First-principles data

homogeneous gas reaction in which MoI₄ and BCl₃ swap ligands to yield MoClI₃ and BCl₂I by ωB97M-V//ωB97X-D3(BJ) (remark: not checked against measurements) → ΔH_rxn at 298 K 33.8 kJ mol⁻¹, Gibbs free energy change for the reaction at 100 °C and 1 bar 23.3 kJ mol⁻¹, Gibbs free energy change for the reaction at 200 °C and 1 bar 20.2 kJ mol⁻¹, Gibbs free energy change for the reaction at 300 °C and 1 bar 17.1 kJ mol⁻¹, Gibbs free energy change for the reaction at 400 °C and 1 bar 13.9 kJ mol⁻¹
the gas-phase abstraction SiH(CH3)3 + F → Si(CH3)3 + HF by PW6B95-D3(BJ)//ωB97X-D3(BJ) → ΔH_rxn at 298 K -169.6 kJ mol⁻¹
the gas-phase protolysis WF6 + CH3SH → W(CH3S)F5 + HF by PBE0-D3(BJ)//ωB97X-D3(BJ) (remark: the same calculation in ωB97M-V missed its lab check on transition metals' reaction enthalpies) → ΔH_rxn at 298 K 55.2 kJ mol⁻¹
homogeneous gas reaction in which TaF₅ and SiCl(CH₃)₃ swap ligands to yield TaClF₄ and SiF(CH₃)₃ by PW6B95-D3(BJ)//ωB97X-D3(BJ) (remark: not checked against measurements) → ΔH_rxn at 298 K -11.9 kJ mol⁻¹
homogeneous gas-phase protolytic reaction between W(NH₂)₂F₄ and NH₃ producing W(NH₂)₃F₃ and HF by PBE0-D3(BJ)//ωB97X-D3(BJ) (remark: the same calculation in ωB97M-V missed its lab check on transition metals' reaction enthalpies) → ΔH_rxn at 298 K 41.5 kJ mol⁻¹
the gas-phase protolysis Pt(CH3)2(cod) + CH3CH2OH → Pt(CH3CH2O)(CH3)(cod) + CH4, cod: 1,5-cyclooctadiene by PBE0-D3(BJ)//ωB97X-D3(BJ) (remark: the same calculation in ωB97M-V missed its lab check on transition metals' reaction enthalpies) → ΔH_rxn at 298 K -27.7 kJ mol⁻¹
homogeneous gas reaction in which HfF₄ and GeH₄ swap ligands to yield HfHF₃ and GeH₃F by r2SCAN-D4//ωB97X-D3(BJ) (remark: not checked against measurements) → ΔH_rxn at 298 K 167.6 kJ mol⁻¹
Cl + Pt(CH₃)₂(CO)₂ → HCl + Pt(CH₂)(CH₃)(CO)₂ (abstraction, gas phase) by CCSD(T)//ωB97X-D3(BJ) (remark: the same calculation in ωB97M-V missed its lab check on transition metals' reaction enthalpies) → ΔH_rxn at 298 K -20.7 kJ mol⁻¹
gas-phase oxygen transfer Ru(CH3)Cp(CO) + N2O → RuO(CH3)Cp(CO) + N2 by PW6B95-D3(BJ)//ωB97X-D3(BJ) (remark: the same calculation in ωB97M-V missed its lab check on transition metals' reaction enthalpies) → ΔH_rxn at 298 K -137.1 kJ mol⁻¹
homogeneous gas reaction in which BBr₃ and SiH₂Cl₂ swap ligands to yield BHBr₂ and SiHBrCl₂ by PW6B95-D3(BJ)//ωB97X-D3(BJ) (remark: not checked against measurements) → ΔH_rxn at 298 K -25.2 kJ mol⁻¹
the gas-phase oxidative addition Mo(EtCp)2 + CH3OH → MoH(CH3O)(EtCp)2 by r2SCAN-D4//ωB97X-D3(BJ) (remark: the same calculation in ωB97M-V missed its lab check on transition metals' reaction enthalpies) → ΔH_rxn at 298 K -126.5 kJ mol⁻¹
gas-phase ligand exchange MoH2(EtCp)2 + Zn(C2H5)2 → MoH(C2H5)(EtCp)2 + ZnH(C2H5) by PW6B95-D3(BJ)//ωB97X-D3(BJ) (remark: not checked against measurements) → ΔH_rxn at 298 K 43.4 kJ mol⁻¹
gas-phase insertion reaction of SiCl₂ with YCl₃ giving Y(SiCl₃)Cl₂ by PW6B95-D3(BJ)//ωB97X-D3(BJ) (remark: the same calculation in ωB97M-V missed its lab check on transition metals' reaction enthalpies; a species has a lower isomer; the bond is only partly broken in the product) → ΔH_rxn at 298 K -86.4 kJ mol⁻¹
gas-phase reaction HfCp2Cl2 + Si(NH2)4 → Hf(NH2)CpCl2 + Si(NH2)3(cyclo[CHCHCHCHCH]), second reactant: a molecular model of an amino group; surface modeled: silicon nitride by ωB97M-V//ωB97X-D3(BJ) (remark: not checked against measurements) → ΔH_rxn at 298 K 120.6 kJ mol⁻¹, Gibbs free energy change for the reaction at 100 °C and 1 bar 100.8 kJ mol⁻¹, Gibbs free energy change for the reaction at 200 °C and 1 bar 95.9 kJ mol⁻¹, Gibbs free energy change for the reaction at 300 °C and 1 bar 91.1 kJ mol⁻¹, Gibbs free energy change for the reaction at 400 °C and 1 bar 86.3 kJ mol⁻¹
BBr₃ + GeH₃ → BBr₂ + GeH₃Br (abstraction, gas phase) by CCSD(T)//ωB97X-D3(BJ) → ΔH_rxn at 298 K 63.8 kJ mol⁻¹
homogeneous gas-phase protolytic reaction between SiF₄ and HN(CH₃)₂ producing SiF₃N(CH₃)₂ and HF by ωB97M-V//ωB97X-D3(BJ) → ΔH_rxn at 298 K 62.5 kJ mol⁻¹, Gibbs free energy change for the reaction at 100 °C and 1 bar 65.3 kJ mol⁻¹, Gibbs free energy change for the reaction at 200 °C and 1 bar 66.2 kJ mol⁻¹, Gibbs free energy change for the reaction at 300 °C and 1 bar 67.0 kJ mol⁻¹, Gibbs free energy change for the reaction at 400 °C and 1 bar 67.7 kJ mol⁻¹
homogeneous gas reaction in which WH₂Br₃ and AlH₃ swap ligands to yield WH₃Br₂ and AlH₂Br by PW6B95-D3(BJ)//ωB97X-D3(BJ) (remark: not checked against measurements; strong spin-orbit coupling is left out) → ΔH_rxn at 298 K -40.8 kJ mol⁻¹
gas-phase oxygen transfer Ir(Me-amd)(CO)2 + N2O → IrO(Me-amd)(CO)2 + N2, Me-amd: N,N'-dimethylacetamidinate by ωB97M-V//ωB97X-D3(BJ) (remark: this method missed its lab check on transition metals' reaction enthalpies) → ΔH_rxn at 298 K -22.8 kJ mol⁻¹, Gibbs free energy change for the reaction at 100 °C and 1 bar -22.6 kJ mol⁻¹, Gibbs free energy change for the reaction at 200 °C and 1 bar -22.9 kJ mol⁻¹, Gibbs free energy change for the reaction at 300 °C and 1 bar -23.5 kJ mol⁻¹, Gibbs free energy change for the reaction at 400 °C and 1 bar -24.1 kJ mol⁻¹
the gas-phase protolysis PtCl2(CO)2 + HBr → PtBrCl(CO)2 + HCl by PW6B95-D3(BJ)//ωB97X-D3(BJ) (remark: the same calculation in ωB97M-V missed its lab check on transition metals' reaction enthalpies) → ΔH_rxn at 298 K -21.6 kJ mol⁻¹
gas-phase insertion reaction of SiCl₂ with W(CH₃)₆ giving W(SiCl₂CH₃)(CH₃)₅ by PW6B95-D3(BJ)//ωB97X-D3(BJ) (remark: the same calculation in ωB97M-V missed its lab check on transition metals' reaction enthalpies) → ΔH_rxn at 298 K -230.2 kJ mol⁻¹
homogeneous gas-phase protolytic reaction between Hf(OH)₂F₂ and H₂O producing Hf(OH)₃F and HF by r2SCAN-D4//ωB97X-D3(BJ) (remark: the same calculation in ωB97M-V missed its lab check on transition metals' reaction enthalpies) → ΔH_rxn at 298 K 54.9 kJ mol⁻¹
homogeneous gas reaction in which TiH₃Cl and BH₃ swap ligands to yield TiH₄ and BH₂Cl by PBE0-D3(BJ)//ωB97X-D3(BJ) (remark: not checked against measurements) → ΔH_rxn at 298 K 113.5 kJ mol⁻¹
gas-phase ligand exchange Ir(Me-amd)(CO)2 + SiH3N(CH3)2 → Ir(N(CH3)2)(CO)2 + SiH3N(C(CH3)(NCH3))(CH3), Me-amd: N,N'-dimethylacetamidinate by ωB97M-V//ωB97X-D3(BJ) (remark: not checked against measurements) → ΔH_rxn at 298 K 108.2 kJ mol⁻¹, Gibbs free energy change for the reaction at 100 °C and 1 bar 111.3 kJ mol⁻¹, Gibbs free energy change for the reaction at 200 °C and 1 bar 111.6 kJ mol⁻¹, Gibbs free energy change for the reaction at 300 °C and 1 bar 111.7 kJ mol⁻¹, Gibbs free energy change for the reaction at 400 °C and 1 bar 111.8 kJ mol⁻¹
homogeneous gas reaction in which AlH₂Cl and SiH₄ swap ligands to yield AlH₃ and SiH₃Cl by ωB97M-V//ωB97X-D3(BJ) (remark: not checked against measurements) → ΔH_rxn at 298 K 76.3 kJ mol⁻¹, Gibbs free energy change for the reaction at 100 °C and 1 bar 76.2 kJ mol⁻¹, Gibbs free energy change for the reaction at 200 °C and 1 bar 76.1 kJ mol⁻¹, Gibbs free energy change for the reaction at 300 °C and 1 bar 76.1 kJ mol⁻¹, Gibbs free energy change for the reaction at 400 °C and 1 bar 76.0 kJ mol⁻¹